Computed values

Crystal & Symmetry & System & Theory & Lowest zone-center optical phonon frequency (negative if imaginary) [cm-1] \\
\hline
AuO2F6 & P-1 & at a pressure of 4 GPa & r²SCAN+D3(BJ) & 125.2 \\
molybdenum bromide MoBr6 & R-3 & at a pressure of 8 GPa & LDA & 75.31 \\
ScAsSSe3 & P1 & - & optB88-vdW & 42.48 \\
MgGeN2 & R3m & - & PBEsol & 150.7 \\